r²SCAN gives Ti2FeIr9 in No. 123 a distance between the nearest iron and iridium atoms of 2.70 Å, a distance between nearest iridium atoms of 2.70 Å and a distance between the nearest titanium and iridium atoms of 2.71 Å. r²SCAN+U gives ZnFeGe2O6 in No. 15 a distance between the nearest germanium and oxygen atoms of 1.72 Å, a distance between the nearest zinc and oxygen atoms of 1.98 Å and a distance between the nearest iron and oxygen atoms of 2.10 Å. r²SCAN predicts that Co4PdS8 in No. 12 has a distance between the nearest cobalt and sulfur atoms of 2.18 Å and a distance between the nearest palladium and sulfur atoms of 2.43 Å. r²SCAN predicts that CsLaCdO3 in P21/m has a distance between the nearest cadmium and oxygen atoms of 2.07 Å, a distance between the nearest lanthanum and oxygen atoms of 2.37 Å and a distance between the nearest cesium and oxygen atoms of 2.85 Å. r²SCAN predicts that HfTiCo2Cu2Al2 in P-4m2 has a distance between the nearest cobalt and aluminum atoms of 2.56 Å, a distance between the nearest copper and aluminum atoms of 2.56 Å, a distance between the nearest titanium and cobalt atoms of 2.56 Å, a distance between the nearest titanium and copper atoms of 2.56 Å and a distance between the nearest hafnium and copper atoms of 2.65 Å. r²SCAN+rVV10 predicts that RbKCdI4 in No. 11 has a distance between the nearest cadmium and iodine atoms of 2.78 Å, a distance between the nearest potassium and iodine atoms of 3.51 Å and a distance between the nearest rubidium and iodine atoms of 3.60 Å. r²SCAN+rVV10 predicts that RbAuBr2 in No. 166 has a distance between the nearest gold and bromine atoms of 2.39 Å and a distance between the nearest rubidium and bromine atoms of 3.41 Å. r²SCAN+U+rVV10 predicts that Ba2CoCl6 in No. 14 has a distance between the nearest cobalt and chlorine atoms of 2.36 Å and a distance between the nearest barium and chlorine atoms of 3.10 Å. r²SCAN gives ordered Hf0.5Zr0.5Ge in No. 166 a distance between the nearest hafnium and germanium atoms of 2.71 Å and a distance between the nearest zirconium and germanium atoms of 2.73 Å. r²SCAN gives CrUSe3 in No. 62 a distance between the nearest chromium and selenium atoms of 2.54 Å and a distance between the nearest uranium and selenium atoms of 2.87 Å. r²SCAN+rVV10 predicts that Na4Sc3CrTe8 in No. 166 has a distance between the nearest chromium and tellurium atoms of 2.82 Å, a distance between the nearest scandium and tellurium atoms of 2.92 Å and a distance between the nearest sodium and tellurium atoms of 3.15 Å. r²SCAN gives Tl2Fe2USe4 in C2/m a distance between the nearest iron and selenium atoms of 2.44 Å, a distance between the nearest uranium and selenium atoms of 2.88 Å and a distance between the nearest thallium and selenium atoms of 3.26 Å. r²SCAN gives AgNpTiS4 in No. 74 a distance between the nearest titanium and sulfur atoms of 2.45 Å, a distance between the nearest silver and sulfur atoms of 2.55 Å and a distance between the nearest neptunium and sulfur atoms of 2.72 Å. r²SCAN predicts that Y3Rh9GeB2 in P-3m1 has a distance between the nearest rhodium and boron atoms of 2.06 Å, a distance between the nearest rhodium and germanium atoms of 2.32 Å and a distance between the nearest yttrium and rhodium atoms of 2.99 Å. r²SCAN gives ScAgSn in F-43m a distance between the nearest silver and tin atoms of 2.81 Å and a distance between the nearest scandium and silver atoms of 2.81 Å. r²SCAN+U+rVV10 predicts that RbK2MnBr6 in P21/c has a distance between the nearest manganese and bromine atoms of 2.49 Å, a distance between the nearest potassium and bromine atoms of 3.23 Å and a distance between the nearest rubidium and bromine atoms of 3.33 Å. r²SCAN gives Ca2AuSn in No. 225 a distance between the nearest calcium and gold atoms of 3.23 Å and a distance between the nearest calcium and tin atoms of 3.23 Å. r²SCAN gives Hg2PuF8 in C2 a distance between the nearest plutonium and fluorine atoms of 2.18 Å and a distance between the nearest mercury and fluorine atoms of 2.21 Å. r²SCAN predicts that VNi12Al3 in No. 123 has a distance between nearest nickel atoms of 2.46 Å, a distance between the nearest vanadium and nickel atoms of 2.46 Å and a distance between the nearest nickel and aluminum atoms of 2.48 Å. r²SCAN+rVV10 gives C11H10Cl2N2NiO in No. 2 a distance between the nearest hydrogen and carbon atoms of 1.08 Å, a distance between the nearest nitrogen and carbon atoms of 1.28 Å, a distance between nearest carbon atoms of 1.36 Å, a distance between the nearest carbon and oxygen atoms of 1.36 Å, a distance between the nearest nitrogen and nickel atoms of 2.02 Å and a distance between the nearest nickel and chlorine atoms of 2.28 Å. r²SCAN predicts that YPd2Zn2 in I4/mmm has a distance between the nearest palladium and zinc atoms of 2.57 Å and a distance between the nearest yttrium and palladium atoms of 3.04 Å. r²SCAN+U predicts that MnV(PO4)2 in No. 1 has a distance between the nearest phosphorus and oxygen atoms of 1.49 Å, a distance between the nearest vanadium and oxygen atoms of 1.81 Å and a distance between the nearest manganese and oxygen atoms of 1.88 Å. r²SCAN gives Mn5Si3 in No. 65 a distance between the nearest manganese and silicon atoms of 2.39 Å. r²SCAN gives ZrVCu2Ge4 in No. 99 a distance between the nearest copper and germanium atoms of 2.45 Å, a distance between nearest germanium atoms of 2.61 Å, a distance between the nearest vanadium and germanium atoms of 2.67 Å and a distance between the nearest zirconium and germanium atoms of 2.75 Å.